DFT results

DFT-PBEsol run on CrLiCs2Br6 (10-10) surface (No. 164), thickness t = 12.9 Å finished: ionization potential = 5.12 eV
mTASK run on TlK2Br3 (001) surface (No. 71), thickness t = 7.0 Å finished: ionization potential = 5.14 eV
sX-LDA run on AgAs2 (P21/c), (001) surface, 15.4 Å film finished: ionization potential = 5.24 eV
DFT (LDA) run on ZnO (Pnma), (001) surface, 13.0 Å film finished: ionization potential = 5.73 eV [lab value: ZnO (P63mc): ionisation energy = 7.82 eV (photothreshold)]
DFT-PBEsol run on lanthanum diarsenide (001) surface (No. 14), thickness t = 20.3 Å finished: ionization potential = 3.54 eV
DFT-PBEsol run on CdZn2S2Se (P63mc), (10-10) surface, 6.8 Å film finished: ionization potential = 5.79 eV
HISS run on calcium fluoride (311) surface (No. 225), thickness t = 9.8 Å finished: ionization potential = 9.79 eV [lab value: CaF2 (Fm-3m): ionisation energy = 11.96 eV (printed as work function, counted from valence band top)]
HSE06+D3 run on InSiTe3 (No. 162), atomically thin sheet, 1-layer-thick film finished: ionization potential = 5.69 eV
HLE17 run on ScBN2 (11-20) surface (No. 156), thickness t = 4.6 Å finished: ionization potential = 4.25 eV
rev-vdW-DF2 run on La2STe2 (100) surface (No. 36), thickness t = 9.0 Å finished: ionization potential = 4.58 eV
r²SCAN+SOC run on Ag2CaLi2P2 (11-20) surface (No. 166), thickness t = 10.6 Å finished: ionization potential = 4.27 eV
DFT-HSE06 run on Pb2MgSSe2 (100) surface (No. 44), thickness t = 10.2 Å finished: ionization potential = 4.35 eV